DFT results

Q: What does HSE06 with spin–orbit coupling give for p-type carriers in Ca2GaGeN (space group P21/m)?
A: The thermoelectric power (TEP) at 600 K with doping of 1e+18 per cubic centimetre is 313 μV/K, the thermoelectric power (TEP) at 600 K with doping of 1e+19 per cubic centimetre is 292 μV/K and the thermoelectric power (TEP) at 600 K with doping of 1e+20 per cubic centimetre is 131 μV/K.

Task: estimate the r2SCAN+rVV10 and HSE06 result for Cs2CoS2 (space group Ibam).
Answer: vibrational frequency with the highest IR intensity 267 1/cm, band strength A of the most intense IR absorption 497 km/mol, total infrared intensity 1020 km/mol and highest polar LO phonon frequency 329 1/cm

Task: estimate the r2SCAN+U result for BaFe2(P2O7)2 (space group P-1).
Answer: maximum phonon frequency 1271 1/cm, highest longitudinal-optic mode frequency at the Brillouin zone centre 1266 1/cm, mean vibrational frequency 498 1/cm, Debye temperature from the first moment of the phonon density of states 955 K, largest phonon band gap 141 1/cm and energy of zero-point lattice vibrations 92.6 meV per atom

Q: What does DFT-r2SCAN give for the Mg 2p core level of wolframite-type MgMoO4 (space group P2/c) (reference: magnesium, in space group 194)?
A: The binding energy relative to the valence band maximum is 47.88 eV, the chemical shift of the core level is -1.62 eV, the initial-state term of the binding energy shift ΔE_B is -3.69 eV and the final-state part of the XPS binding energy shift is 2.07 eV.